Calculated properties

Calculations on atomic N adsorbed on a free monolayer of MoS2, with one top S in 16 missing (surface concentration 0.72E14 cm-2) with HSE06-D3//r2SCAN+rVV10 (remark: not checked against measurements) yield an E_slab+ads − E_slab − E_ads,free of -5.86 eV and a ΔE_ads relative to ½ N₂(g) of -0.95 eV. With rev-vdW-DF2, we obtain for SiH₃(NiPr₂) adsorbed on θ-TaN(0001) whose next N layer is fully replaced by NH (undissociated, 1.12 molecules/nm²) (remark: not checked against measurements; an idealized termination) an E_slab+ads − E_slab − E_ads,free of -0.55 eV. Calculations on SiH4 adsorbed on bare Al(111) (coverage 0.91 per nm², intact) with RPA@PBEsol//r2SCAN+rVV10 (remark: not checked against measurements) yield an E_slab+ads − E_slab − E_ads,free of -0.11 eV. Calculations on CO2 adsorbed on Mo(110) precovered with 7.1 CO per nm² (1.12 nm² cell) with rev-vdW-DF2 (remark: this method missed its lab check on clean surfaces) yield a chemisorption or physisorption energy (negative if bound) of -1.01 eV and a shift in adsorption energy vs. the clean surface (positive if weaker) of 0.54 eV. With r2SCAN+rVV10, we obtain for SiMe2Cl2 adsorbed on bare NiAl(110) (undissociated, 1.08 molecules/nm²) (remark: this method missed its lab check; at best metastable, as a reacted form is lower in r2SCAN+rVV10) an E_slab+ads − E_slab − E_ads,free of -0.43 eV. Calculations on hexafluoroacetylacetone (enol) adsorbed on amorphous Al2O3 with 7.2 OH per nm² (coverage 0.90 per nm², intact) with HSE06-D3//r2SCAN+rVV10 (remark: not checked against measurements; one small patch, and a learned potential made the glass; the surface is metastable, as it has a lower form) yield an E_slab+ads − E_slab − E_ads,free of -1.20 eV. With RPBE//rev-vdW-DF2, we obtain for NH3 adsorbed on Ru(0001) precovered with 1.9 (Cp) per nm² (1.59 nm² cell) (remark: the same calculation in rev-vdW-DF2 missed its lab check on clean surfaces) a chemisorption or physisorption energy (negative if bound) of -0.20 eV. Calculations on HCl adsorption on chlorinated rutile-phase TiO₂(110) (2.6 Cl_t and 2.6 Cl_br per nm²) (undissociated, 0.87 molecules/nm²) with RPA+rSE@PBEsol//r2SCAN+rVV10 (remark: not checked against measurements; depends on the slab's thickness) yield an E_slab+ads − E_slab − E_ads,free of -0.69 eV. Calculations on the SiCl₄ adsorption complex on clean Cu(100) (undissociated, 0.99 molecules/nm²) with r2SCAN+rVV10 (remark: this method missed its lab check; at best metastable, as a reacted form is lower in r2SCAN+rVV10) yield an E_slab+ads − E_slab − E_ads,free of -0.56 eV. Calculations on the TiF₄ adsorption complex on clean W(110) (undissociated, 0.88 molecules/nm²) with vdW-DF2 (remark: the same calculation in r2SCAN+rVV10 missed its lab check) yield an E_slab+ads − E_slab − E_ads,free of -1.50 eV. With ωB97M-V//r2SCAN+rVV10, we obtain for 1,2,4-triazole adsorbed on dried amorphous SiO2, with strained, exposed Si and 1.4 free OH per nm² (coverage 0.69 per nm², intact) (remark: the same calculation in r2SCAN+rVV10 missed its lab check; one small patch, and a learned potential made the glass; the surface is metastable, as it has a lower form) an E_slab+ads − E_slab − E_ads,free of -1.76 eV. Calculations on NH₃/Si(100)-(2×1)-Br (one Br bonded to each dimer atom) (undissociated, 0.85 molecules/nm²) with RPBE-D3//r2SCAN+rVV10 (remark: not checked against measurements) yield an E_slab+ads − E_slab − E_ads,free of -0.18 eV. With RPA+rSE@PBEsol//r2SCAN+rVV10, we obtain for MeNH2 adsorbed on Si0.5Ge0.5(100)-(2×1), with one H on each dimer atom (coverage 0.82 per nm², intact) (remark: not checked against measurements; one random arrangement of the alloy) an E_slab+ads − E_slab − E_ads,free of -0.34 eV. With ωB97M-V//r2SCAN+rVV10, we obtain for adsorbed ClF₃ on bare amorphous InGaZnO₄ (undissociated, 0.86 molecules/nm²) (remark: not checked against measurements; partly dissociated, with a bond stretched by over 18%; one small patch, and a learned potential made the glass; at best metastable, as a reacted form is lower in r2SCAN+rVV10) an E_slab+ads − E_slab − E_ads,free of -0.95 eV. Calculations on RhCl(PF₃)₂ adsorbed on Rh(111) with a precoverage of 3.8 NH nm⁻² (surface cell area 1.57 nm²) with RPBE//rev-vdW-DF2 (remark: the same calculation in rev-vdW-DF2 missed its lab check on clean surfaces; it may split as it lands) yield a chemisorption or physisorption energy (negative if bound) of -1.51 eV and a shift in adsorption energy vs. the clean surface (positive if weaker) of -0.02 eV. With rev-vdW-DF2//r2SCAN+rVV10, we obtain for O2 adsorbed on bare rutile SnO2(110) (coverage 0.78 per nm², intact) (remark: not checked against measurements; depends on the slab's thickness) an E_slab+ads − E_slab − E_ads,free of -0.23 eV. Calculations on SiCl3CH2CHCH2 adsorbed on Si-terminated CoSi2(111) with optB88-vdW//rev-vdW-DF2 (remark: the same calculation in rev-vdW-DF2 missed its lab check) yield a chemisorption or physisorption energy (negative if bound) of -0.71 eV and a formation energy ΔE_f with respect to gaseous CH₄, SiH₄, HCl and H₂ of -0.40 eV. With r2SCAN+rVV10//rev-vdW-DF2, we obtain for the F adatom on I-precovered, Al-terminated RuAl(100) (4.7 I/nm²) (surface cell area 1.07 nm²) (remark: the same calculation in rev-vdW-DF2 missed its lab check on clean surfaces) a chemisorption or physisorption energy (negative if bound) of -5.35 eV and a shift in adsorption energy vs. the clean surface (positive if weaker) of 0.37 eV. Calculations on N₂ on clean TiN(100) (undissociated, 0.86 molecules/nm²) with vdW-DF2 (remark: the same calculation in r2SCAN+rVV10 missed its lab check) yield an E_slab+ads − E_slab − E_ads,free of -0.43 eV. With r2SCAN+rVV10//rev-vdW-DF2, we obtain for Al(N(CH₃)₂)2(Me-amd) on Al/Sc-terminated Al₃Sc(111) (Me-amd: N,N'-dimethylacetamidinate) (remark: the same calculation in rev-vdW-DF2 missed its lab check) a chemisorption or physisorption energy (negative if bound) of -1.92 eV and a formation energy (reference phases: Al(s), CH₄(g), NH₃(g), H₂(g)) of 5.84 eV. Calculations on HfBr4 adsorbed on bare Cu2O(111) (coverage 0.81 per nm², intact) with r2SCAN+rVV10 (remark: not checked against measurements; partly dissociated, with a bond stretched by over 18%; the gap nearly closes, so it's sensitive to the cell and method; the surface is metastable, as it has a lower form; a bond of the surface opens) yield an E_slab+ads − E_slab − E_ads,free of -4.45 eV. With RPBE//rev-vdW-DF2, we obtain for CH₃I* on Si-terminated TaSi₂(101̄2) (remark: the same calculation in rev-vdW-DF2 missed its lab check) a chemisorption or physisorption energy (negative if bound) of 0.01 eV and a formation energy referenced to gas-phase CH₄, HI and H₂ of 0.75 eV. Calculations on N₂H₄ on the methylcyclopentadienyl-modified Ir(111) slab (initial MeCp surface density 1.2 per nm²) (surface cell area 1.61 nm²) with rev-vdW-DF2 (remark: this method missed its lab check on clean surfaces) yield a chemisorption or physisorption energy (negative if bound) of -1.42 eV. With HSE06-D3//r2SCAN+rVV10, we obtain for EtSH adsorbed on Ge(100)-(2×1), with one Cl on each dimer atom (coverage 0.78 per nm², intact) (remark: not checked against measurements) an E_slab+ads − E_slab − E_ads,free of -0.29 eV.